Relaxed structures from a DFT study of these cases:
- tris(acetylacetonato)ruthenium adsorbed on bare C54-TiSi2(001)
- the reaction Ru(acac)3 → C15H20O6Ru* + H* (by C-H scission; Ru(acac)3 = tris(acetylacetonato)ruthenium) on bare C54-TiSi2(001)

They can include metastable forms and reference structures, such as a clean host or a free molecule. Learned potentials proposed many of the starting structures, and made any amorphous part.

A slab (C15H21O6RuSi64Ti32, net moment 1.9 μB), relaxed in r2SCAN+rVV10 with the first 48 atoms held:
139
Lattice="12.5473 0 0 -1.763 12.492 0 0 0 30" pbc="T T F"
Si 4.962 0.254 6
Ti 2.242 0.781 6
Si 12.07 1.307 6
Si 9.447 1.816 6
Ti 6.727 2.342 6
Si 4.008 2.869 6
Si 1.384 3.377 6
Ti 11.212 3.904 6
Si 8.493 4.43 6
Si 5.869 4.939 6
Ti 3.15 5.465 6
Si 0.43 5.992 6
Si 10.354 6.5 6
Ti 7.634 7.027 6
Si 4.915 7.553 6
Si 2.292 8.062 6
Ti -0.428 8.588 6
Si 9.4 9.115 6
Si 6.776 9.623 6
Ti 4.057 10.15 6
Si 1.338 10.676 6
Si -1.286 11.184 6
Ti 8.542 11.711 6
Si 5.822 12.238 6
Ti 0 0 8.127
Si 9.828 0.527 8.127
Si 7.204 1.035 8.127
Ti 4.485 1.562 8.127
Si 1.765 2.088 8.127
Si 11.689 2.596 8.127
Ti 8.97 3.123 8.127
Si 6.25 3.65 8.127
Si 3.627 4.158 8.127
Ti 0.907 4.684 8.127
Si 10.735 5.211 8.127
Si 8.112 5.719 8.127
Ti 5.392 6.246 8.127
Si 2.673 6.773 8.127
Si 0.049 7.281 8.127
Ti 9.877 7.808 8.127
Si 7.158 8.334 8.127
Si 4.534 8.842 8.127
Ti 1.815 9.369 8.127
Si -0.905 9.896 8.127
Si 9.019 10.404 8.127
Ti 6.299 10.931 8.127
Si 3.58 11.457 8.127
Si 0.956 11.965 8.127
Ti 10.772 1.557 10.246
Si 1.818 5.738 10.235
Si 6.295 7.334 10.207
Ti 8.091 9.385 10.243
Si 5.356 9.906 10.247
Si 3.548 0.494 10.265
Si 0.928 1.031 10.272
Si 8.059 2.025 10.274
Si 5.438 2.579 10.311
Ti 2.699 3.111 10.348
Si -0.01 3.651 10.277
Si 9.94 4.138 10.298
Ti 7.198 4.684 10.338
Si 4.467 5.223 10.293
Ti -0.878 6.255 10.298
Si 8.951 6.801 10.337
Ti 3.587 7.815 10.266
Si 0.87 8.348 10.252
Si 10.801 8.856 10.269
Si 2.737 10.407 10.289
Ti 0.008 10.924 10.261
Si 9.824 11.491 10.293
Si 7.237 11.968 10.293
Ti 4.492 12.489 10.335
Si 6.745 6.24 12.249
Si 7.914 3.251 12.334
Si 2.305 4.662 12.313
Si 5.031 11.027 12.344
Si -0.477 12.281 12.332
Si 11.248 0.326 12.435
Si 10.412 2.837 12.432
Si -0.352 4.851 12.379
Si 4.139 6.509 12.411
Ti 1.343 7.045 12.372
Si 11.099 7.656 12.38
Ti 5.824 8.593 12.39
Si 3.088 9.134 12.387
Si 0.491 9.521 12.355
Ti 10.318 10.172 12.41
Si 7.634 10.656 12.393
Ti 8.54 0.777 12.537
Si 5.587 1.357 12.474
Si 3.118 1.682 12.468
Ti 0.509 2.364 12.456
Ti 5.029 3.936 12.467
Si 8.498 8.193 12.47
Ti 2.192 11.719 12.541
Ti 9.418 5.461 12.551
O 2.198 2.199 13.992
Ru 6.827 2.315 14.146
O 5.806 4.181 14.262
O 8.713 5.371 14.325
O 2.145 11.944 14.434
O 8.081 0.733 14.553
H 7.456 10.85 15.142
C 1.95 1.756 15.233
H -0.128 2.267 15.33
H 8.573 12.183 15.328
C 5.812 4.882 15.397
H 3.773 5.483 15.408
C 8.247 5.716 15.487
C 1.794 12.269 15.624
C 8.314 0.198 15.72
H 0.967 3.582 15.745
H 9.617 7.304 15.841
C 7.68 11.724 15.766
C 0.812 2.503 15.851
C 6.931 5.514 15.932
C 2.623 0.781 15.951
O 6.157 2.217 16.111
C 4.479 4.951 16.058
H 4.092 3.936 16.198
C 9.241 6.417 16.361
H 10.104 5.765 16.532
H 2.102 10.367 16.522
C 2.38 11.41 16.702
H 3.472 11.457 16.654
H 7.885 11.399 16.783
C 7.596 0.489 16.87
H 0.68 2.253 16.902
H 6.737 5.964 16.899
H 2.321 0.755 16.992
C 6.572 1.442 17.021
H 4.523 5.464 17.018
H 8.821 6.71 17.321
H 2.052 11.704 17.698
H 6.121 12.432 17.756
H 4.834 1.637 18.225
C 5.917 1.621 18.361
H 6.204 2.594 18.769
H 6.19 0.843 19.071

A slab (C15H21O6RuSi64Ti32, net moment 1 μB), relaxed in r2SCAN+rVV10 with the first 48 atoms held:
139
Lattice="12.5473 0 0 -1.763 12.492 0 0 0 30" pbc="T T F"
Si 4.962 0.254 6
Ti 2.242 0.781 6
Si 12.07 1.307 6
Si 9.447 1.816 6
Ti 6.727 2.342 6
Si 4.008 2.869 6
Si 1.384 3.377 6
Ti 11.212 3.904 6
Si 8.493 4.43 6
Si 5.869 4.939 6
Ti 3.15 5.465 6
Si 0.43 5.992 6
Si 10.354 6.5 6
Ti 7.634 7.027 6
Si 4.915 7.553 6
Si 2.292 8.062 6
Ti -0.428 8.588 6
Si 9.4 9.115 6
Si 6.776 9.623 6
Ti 4.057 10.15 6
Si 1.338 10.676 6
Si -1.286 11.184 6
Ti 8.542 11.711 6
Si 5.822 12.238 6
Ti 0 0 8.127
Si 9.828 0.527 8.127
Si 7.204 1.035 8.127
Ti 4.485 1.562 8.127
Si 1.765 2.088 8.127
Si 11.689 2.596 8.127
Ti 8.97 3.123 8.127
Si 6.25 3.65 8.127
Si 3.627 4.158 8.127
Ti 0.907 4.684 8.127
Si 10.735 5.211 8.127
Si 8.112 5.719 8.127
Ti 5.392 6.246 8.127
Si 2.673 6.773 8.127
Si 0.049 7.281 8.127
Ti 9.877 7.808 8.127
Si 7.158 8.334 8.127
Si 4.534 8.842 8.127
Ti 1.814 9.369 8.127
Si -0.905 9.896 8.127
Si 9.019 10.404 8.127
Ti 6.299 10.93 8.127
Si 3.58 11.457 8.127
Si 0.956 11.965 8.127
Ti 2.688 3.139 10.245
Si 6.299 7.327 10.213
Ti 8.1 9.371 10.241
Si 3.541 0.517 10.265
Si 0.904 1.08 10.256
Ti 10.773 1.558 10.29
Si 8.067 2.03 10.271
Si 5.426 2.568 10.311
Si -0.012 3.664 10.329
Si 9.934 4.17 10.278
Ti 7.191 4.678 10.339
Si 4.466 5.207 10.278
Si 1.849 5.707 10.269
Ti -0.86 6.242 10.252
Si 8.946 6.792 10.338
Ti 3.59 7.815 10.305
Si 0.886 8.322 10.253
Si 10.82 8.801 10.289
Si 5.351 9.912 10.258
Si 2.72 10.438 10.296
Ti 0.009 10.921 10.281
Si 9.862 11.457 10.266
Si 7.236 11.953 10.295
Ti 4.508 12.488 10.317
Si 3.186 1.798 12.292
Si 7.894 3.246 12.335
Si 6.708 6.224 12.26
Si -0.545 12.338 12.284
Si 11.215 0.119 12.385
Si 10.4 3.001 12.393
Si 2.268 4.519 12.367
Si -0.397 5 12.446
Si 4.13 6.409 12.393
Ti 1.388 7.02 12.392
Si 11.164 7.496 12.416
Ti 5.793 8.584 12.39
Si 3.046 9.237 12.391
Si 0.475 9.458 12.359
Ti 10.348 10.122 12.391
Si 7.619 10.617 12.401
Si 4.99 11.051 12.371
Ti 8.529 0.757 12.517
Si 5.655 1.289 12.479
Ti 5.019 3.901 12.475
Si 8.495 8.192 12.469
Ti 0.525 2.327 12.6
Ti 9.389 5.465 12.568
Ti 2.105 11.757 12.57
Ru 6.858 2.28 14.16
O 5.78 4.122 14.283
O 8.63 5.363 14.331
O 1.695 12.132 14.435
O 1.023 2.01 14.454
O 8.174 0.746 14.562
H 7.612 10.904 15.148
H 8.727 12.247 15.273
C 5.759 4.833 15.41
H 3.693 5.331 15.42
C 8.156 5.756 15.472
C 3.33 0.053 15.635
C 1.562 1.999 15.614
C 8.479 0.255 15.731
H 9.419 7.443 15.738
C 7.852 11.789 15.748
C 6.849 5.525 15.929
H 1.273 4.055 16.036
C 2.533 1.113 16.119
C 4.428 4.85 16.077
O 6.297 2.236 16.159
H 4.092 3.82 16.234
C 9.118 6.551 16.3
H 3.457 11.845 16.318
C 1.058 3.093 16.514
H 10.029 5.967 16.466
H -0.03 3.025 16.596
H 2.132 10.722 16.568
C 2.407 11.779 16.619
H 8.099 11.483 16.762
C 7.831 0.589 16.912
H 6.636 6.001 16.88
H 4.45 5.381 17.028
C 6.81 1.538 17.084
H 2.717 1.29 17.172
H 8.7 6.851 17.259
H 1.504 3.076 17.507
H 2.299 12.129 17.644
H 8.187 0.09 17.802
H 5.191 1.861 18.428
C 6.281 1.818 18.462
H 6.63 2.805 18.778
H 6.601 1.078 19.193

A slab (C15H21O6RuSi64Ti32, net moment 0.7 μB), relaxed in r2SCAN+rVV10 with the first 48 atoms held:
139
Lattice="12.5473 0 0 -1.763 12.492 0 0 0 30" pbc="T T F"
Si 4.962 0.254 6
Ti 2.242 0.781 6
Si 12.07 1.307 6
Si 9.447 1.816 6
Ti 6.727 2.342 6
Si 4.008 2.869 6
Si 1.384 3.377 6
Ti 11.212 3.904 6
Si 8.493 4.43 6
Si 5.869 4.939 6
Ti 3.15 5.465 6
Si 0.43 5.992 6
Si 10.354 6.5 6
Ti 7.634 7.027 6
Si 4.915 7.553 6
Si 2.292 8.062 6
Ti -0.428 8.588 6
Si 9.4 9.115 6
Si 6.776 9.623 6
Ti 4.057 10.15 6
Si 1.338 10.676 6
Si -1.286 11.184 6
Ti 8.542 11.711 6
Si 5.822 12.238 6
Ti 0 0 8.127
Si 9.828 0.527 8.127
Si 7.204 1.035 8.127
Ti 4.485 1.562 8.127
Si 1.765 2.088 8.127
Si 11.689 2.596 8.127
Ti 8.97 3.123 8.127
Si 6.25 3.65 8.127
Si 3.627 4.158 8.127
Ti 0.907 4.684 8.127
Si 10.735 5.211 8.127
Si 8.112 5.719 8.127
Ti 5.392 6.246 8.127
Si 2.673 6.773 8.127
Si 0.049 7.281 8.127
Ti 9.877 7.808 8.127
Si 7.158 8.334 8.127
Si 4.534 8.842 8.127
Ti 1.815 9.369 8.127
Si -0.905 9.896 8.127
Si 9.019 10.404 8.127
Ti 6.299 10.931 8.127
Si 3.58 11.457 8.127
Si 0.956 11.965 8.127
Si 3.59 0.482 10.234
Ti 10.769 1.566 10.219
Si 8.04 2.083 10.249
Si 1.812 5.744 10.24
Ti 0.041 10.944 10.233
Si 7.237 11.964 10.242
Si 0.945 0.986 10.288
Si 5.393 2.609 10.298
Ti 2.678 3.119 10.327
Si -0.013 3.64 10.258
Si 9.896 4.142 10.286
Ti 7.183 4.666 10.308
Si 4.438 5.211 10.3
Ti -0.873 6.259 10.331
Si 8.953 6.761 10.306
Si 6.335 7.257 10.303
Ti 3.586 7.802 10.255
Si 0.886 8.394 10.283
Si 10.806 8.884 10.268
Si 5.375 9.87 10.276
Si 2.779 10.373 10.275
Si 9.839 11.498 10.316
Ti 4.525 12.473 10.298
Ti 8.101 9.369 10.366
Si 3.15 1.577 12.319
Si 7.661 3.214 12.345
Si 2.101 4.619 12.342
Si 11.12 0.407 12.417
Ti 8.483 0.751 12.369
Si 5.743 1.381 12.373
Ti 0.486 2.297 12.366
Si 10.269 2.796 12.386
Si -0.443 4.743 12.383
Si 6.548 5.983 12.432
Si 4.03 6.48 12.395
Ti 1.324 7.069 12.373
Si 11.305 7.819 12.404
Si 8.821 7.99 12.421
Si 3.127 9.119 12.383
Si 0.491 9.741 12.438
Si 7.69 10.83 12.434
Si 5.086 11.064 12.388
Ti 2.338 11.687 12.398
Ti 9.381 5.393 12.49
Ti 5.868 8.539 12.472
Ti 10.332 10.224 12.482
Si -0.388 12.133 12.461
Ti 4.835 3.882 12.572
O 8.724 10.291 13.936
Ru 7.752 6.994 14.167
O 6.416 8.668 14.329
O 4.678 3.881 14.474
O 9.052 5.394 14.493
H 11.004 3.573 15.08
H 2.176 3.365 15.223
C 8.428 10.717 15.181
H 9.902 12.259 15.318
H 9.382 2.978 15.37
C 6.249 9.489 15.378
H 4.145 9.829 15.396
H 3.243 2.027 15.618
C 9.594 5.075 15.643
O 6.476 5.731 15.569
C 10.129 3.687 15.731
C 4.172 3.943 15.659
C 7.204 10.417 15.769
C 2.988 3.053 15.892
O 8.609 7.858 15.916
C 9.537 11.4 15.891
C 4.917 9.376 16.034
H 10.386 10.709 15.989
H 4.637 8.327 16.156
C 5.75 5.66 16.575
C 4.637 4.768 16.664
C 9.708 5.923 16.723
H 6.993 10.934 16.699
H 10.413 3.442 16.752
C 9.3 7.274 16.785
H 2.639 3.087 16.922
H 9.239 11.724 16.887
H 4.9 9.878 17.001
H 6.484 7.465 17.458
H 4.101 4.734 17.604
H 10.213 5.521 17.591
H 10.642 8.628 17.734
C 6.081 6.506 17.783
C 9.715 8.1 17.974
H 8.951 8.848 18.182
H 6.867 5.997 18.349
H 5.226 6.656 18.443
H 9.898 7.488 18.856
